First-principles data

Ta3NbV2C6 (space group P3m1), neutral C vacancy (site 1 of 6), 48-atom cell, from the pure elements by r²SCAN+D3(BJ) => defect formation energy 0.65 eV
Ge5Si2C9 (space group Pm), neutral germanium self-interstitial (Ge_i), 32-atom host supercell, chemical potentials taken from the elemental phases by GGA-PBEsol (remark: doubtful) => defect formation energy 2.99 eV
Rb3KZn2Ge2 (space group Pm), neutral H interstitial, 32-atom cell, from the pure elements by GGA-PBEsol => defect formation energy 0.26 eV
Co7Ga (space group Fm-3m), neutral Co vacancy (next to 12 Co), 32-atom cell, Ga-rich by r²SCAN => defect formation energy 1.96 eV
CaLa2InO (space group P4/mmm), neutral O vacancy, 30-atom cell, from the pure elements by HSE (remark: doubtful: it includes the strain energy of another functional's geometry) => defect formation energy 6.63 eV
Ni3AuSb8 (nickel gold antimonide) (space group R-3), neutral antisite nickel on the antimony sublattice (Ni_Sb) (next to 3 Ni and 1 Sb), 48-atom host supercell, chemical potentials taken from the elemental phases by BEEF-vdW (remark: doubtful: it includes the strain energy of another functional's geometry) => defect formation energy 1.66 eV
InGa3Al2As6 (indium gallium aluminum arsenide) (space group Pm), neutral missing gallium atom (V_Ga) (site 2 of 3), 48-atom host supercell, chemical potentials taken from the elemental phases by r²SCAN (remark: doubtful) => defect formation energy 3.87 eV
Pd-Ga-Al compound Pd6Ga8Al (space group R-3), neutral gallium self-interstitial (Ga_i), 30-atom host supercell, chemical potentials taken from the elemental phases by DFT-LDA (remark: doubtful: it includes the strain energy of another functional's geometry) => defect formation energy 0.71 eV
Y-Sc-Cu compound YScCu (space group P31m), neutral missing copper atom (V_Cu) (3-fold site), 27-atom host supercell, chemical potentials taken from the elemental phases by r²SCAN+D3(BJ) => defect formation energy 1.08 eV
Ga2Al3N5 (gallium aluminum nitride) (space group C2/m), neutral missing aluminum atom (V_Al) (site 2 of 2), 40-atom host supercell, chemical potentials taken from the elemental phases by r²SCAN => defect formation energy 7.79 eV
CaAuBi2 (space group P4/nmm), neutral O interstitial, 32-atom cell, from the pure elements by SevenNet-0 (machine-learned potential) => defect formation energy -1.62 eV
Cd3HgZnS5 (cadmium mercury zinc sulfide) (space group P1), neutral antisite zinc on the cadmium sublattice (Zn_Cd) (site 1 of 3), 30-atom host supercell, chemical potentials taken from the elemental phases by GGA-PBEsol => defect formation energy -0.27 eV
Y2SnC (yttrium tin carbide) (space group R-3m), neutral missing tin atom (V_Sn), 28-atom host supercell, chemical potentials taken from the elemental phases by r²SCAN => defect formation energy 1.64 eV
PtAu3 (space group C2/m), neutral Pt vacancy, 32-atom cell, Pt-rich by HSE (remark: doubtful: it includes the strain energy of another functional's geometry) => defect formation energy 0.71 eV
Na2ZrF6 (sodium hexafluorozirconate) (space group P-31m), neutral antisite zirconium on the sodium sublattice (Zr_Na), 27-atom host supercell, chemical potentials taken from the elemental phases by r²SCAN+D3(BJ)-ATM => defect formation energy 4.68 eV
Nb3Mo3Al2C4 (niobium molybdenum aluminum carbide) (space group P3m1), neutral missing molybdenum atom (V_Mo) (site 1 of 3), 48-atom host supercell, chemical potentials taken from the elemental phases by r²SCAN => defect formation energy 0.92 eV
AuInSb (gold indium antimonide) (space group P3m1), neutral missing gold atom (V_Au), 27-atom host supercell, chemical potentials taken from the elemental phases by GGA-PBEsol => defect formation energy 0.50 eV
Nb3WV2C6 (niobium tungsten vanadium carbide) (space group Pm), neutral missing niobium atom (Va_Nb) (site 1 of 3), 24-atom host supercell, chemical potentials taken from the elemental phases by MACE-MPA-0 (machine-learned potential) => defect formation energy 4.17 eV
Zr2TiMoC4 (space group C2/m), neutral C vacancy (next to 1 Mo, 2 Ti and 3 Zr), 32-atom cell, from the pure elements by GGA-PBEsol => defect formation energy 0.30 eV
Mo4SSe3Te4 (space group P1), neutral antisite selenium on the molybdenum sublattice (Se_Mo) (next to 2 S, 2 Se and 2 Te), 24-atom host supercell, chemical potentials taken from the elemental phases by rVV10 (remark: doubtful: it relaxed to a cell whose proportions differ from the given one's by over 8%) => defect formation energy 3.86 eV
Mg2PtPd (space group Cmmm), neutral Pt vacancy, 32-atom cell, from the pure elements by r²SCAN => defect formation energy 2.19 eV
Bi5S8 (bismuth sulfide) (space group F-43m), neutral bismuth self-interstitial (Bi_i), Bi-rich limit, 26-atom supercell by BEEF-vdW (remark: doubtful: it includes the strain energy of another functional's geometry) => defect formation energy -1.64 eV
Cs-Rb-Cd-Sn compound CsRb3Cd2Sn2 (space group Pm), neutral antisite cesium on the rubidium sublattice (Cs_Rb) (site 1 of 3), 32-atom host supercell, chemical potentials taken from the elemental phases by TM (remark: doubtful: it includes the strain energy of another functional's geometry) => defect formation energy -0.06 eV
Na2ScCrSe4 (space group P2/m), neutral Na vacancy (site 2 of 2), 32-atom cell, from the pure elements by GGA-PBEsol => defect formation energy 2.32 eV
HAlSO5 (space group C2/c), neutral missing aluminum atom (V_Al), 32-atom host supercell, chemical potentials taken from the elemental phases by GGA-PBEsol => defect formation energy 13.17 eV
Pd3SbO8 (space group R-3m), neutral antisite antimony on the palladium sublattice (Sb_Pd), 24-atom host supercell, chemical potentials taken from the elemental phases by HSE (remark: doubtful: it includes the strain energy of another functional's geometry) => defect formation energy -3.22 eV
Ge9Si2C (space group P3m1), neutral missing germanium atom (V_Ge) (site 2 of 9), 48-atom host supercell, chemical potentials taken from the elemental phases by GGA-PBEsol => defect formation energy 2.48 eV
Y3AuAl3Si2 (space group P31m), neutral Au-on-Y antisite, 54-atom cell, from the pure elements by HSE (remark: doubtful: it includes the strain energy of another functional's geometry) => defect formation energy 2.26 eV
In6NP2As3 (space group P1), neutral P vacancy (site 1 of 2), 24-atom cell, from the pure elements by r²SCAN+D3(BJ) => defect formation energy 2.00 eV
ZrSHCl (space group R3m), neutral missing sulfur atom (V_S), 28-atom host supercell, chemical potentials taken from the elemental phases by rev-vdW-DF2 => defect formation energy 3.47 eV
MgHgS2 (magnesium mercury sulfide) (space group R-3m), neutral missing magnesium atom (V_Mg), 28-atom host supercell, chemical potentials taken from the elemental phases by r²SCAN+rVV10 (remark: doubtful: it includes the strain energy of another functional's geometry) => defect formation energy 6.32 eV
Sc-Pt-Bi compound Sc6PtBi2 (space group P31m), neutral platinum self-interstitial (Pt_i), 27-atom host supercell, chemical potentials taken from the elemental phases by GGA-PBEsol => defect formation energy -0.64 eV